{"compound": "zinc-blende GaP", "space_group": "F-43m", "system": "+1% biaxial strain in the (001) plane, other dimensions held", "method": "DFT-LDA", "hole mass (harmonic mean over directions) [m_e]": 0.186, "energy relative to the unstrained cell [meV/atom]": 2.454, "mean in-plane stress, positive in tension [GPa]": 1.927, "lab value": "unstrained GaP (F-43m): hole mass = 0.6 m_e (weighted average)"}
{"compound": "Ga3AlAs4", "space_group": "R3m", "method": "DFT (PBEsol)", "hole mass (harmonic mean over directions) [m_e]": 0.101, "shear modulus (Hill average) [GPa]": 42.15, "Young's modulus (Hill average) [GPa]": 105.4, "Poisson's ratio (Hill average)": 0.250, "Vickers hardness (empirical estimate) [GPa]": 6.365}
{"compound": "ScAgSe2", "space_group": "P-3m1, trigonal", "system": "(0001) plane strained biaxially by +1.5%", "method": "DFT-LDA", "hole mass (harmonic mean over directions) [m_e]": 0.232}
{"compound": "Mg2SiO4", "space_group": "Fd-3m, cubic", "method": "mBJ", "remark": "doubtful", "hole mass (harmonic mean over directions) [m_e]": 3.528}
{"compound": "CdBeSSe", "space_group": "R3m, rhombohedral", "method": "MS2", "hole mass (harmonic mean over directions) [m_e]": 0.447}
{"compound": "Ga2AlN3", "space_group": "P3m1", "system": "+1% biaxial strain in the (0001) plane", "method": "DFT (PBE)", "hole mass (harmonic mean over directions) [m_e]": 0.430, "energy relative to the unstrained cell [meV/atom]": 2.754, "mean in-plane stress, positive in tension [GPa]": 4.167}
{"compound": "zinc-blende InP", "space_group": "F-43m", "system": "-1.5% uniaxial strain along [001]", "method": "DFT (PBEsol)", "hole mass (harmonic mean over directions) [m_e]": 0.107, "energy relative to the unstrained cell [meV/atom]": 1.006, "uniaxial stress, positive in tension [GPa]": -0.823, "lab value": "unstrained InP (zincblende, F-43m): hole mass = 0.6 m_e"}
{"compound": "InAlN2", "space_group": "P3m1, trigonal", "method": "DFT (PBE)", "hole mass (harmonic mean over directions) [m_e]": 0.421}
{"compound": "BaAgSF", "space_group": "P4/nmm, tetragonal", "method": "DFT-LDA", "hole mass (harmonic mean over directions) [m_e]": 0.720}
{"compound": "ZnSe", "system": "at 1.5 gigapascals", "method": "GLLB-SC", "hole mass (harmonic mean over directions) [m_e]": 0.277, "lab value": "ZnSe (zincblende, F-43m) at ambient pressure: hole mass = 0.6 m_e (300 K)"}
{"compound": "GaAl2As3", "space_group": "I-4m2, tetragonal", "method": "DFT (PBEsol)", "hole mass (harmonic mean over directions) [m_e]": 0.180}
{"compound": "CdTe", "system": "(001) plane strained biaxially by +0.5%", "method": "DFT (PBE)", "hole mass (harmonic mean over directions) [m_e]": 0.137, "energy relative to the unstrained cell [meV/atom]": 0.157, "mean in-plane stress, positive in tension [GPa]": 0.191, "lab value": "unstrained CdTe (zincblende, F-43m): hole mass = 0.66 m_e (77 K)"}